Simulation summary

Ga₃Ag₃Ca(010) [#11] (10.9 Å slab) was studied in HSE06, where its DOS within ~0.2 eV of EF equals 0.344 states/eV per atom. Sn₂AuLi₂(001) [#141] (9.8 Å slab) was studied in BEEF-vdW (remark: doubtful), where its DOS within ~0.2 eV of EF equals 0.484 states/eV per atom. Within PBEsol, WTa(010) [#2] (10.5 Å slab) is found to have a DOS within ~0.2 eV of EF of 0.815 states/eV per atom. The (010) surface of Ni2AuAgSn4 [C2/m] (10.2 Å film) was studied in r2SCAN, where its DOS within ~0.2 eV of EF equals 0.562 states/eV per atom.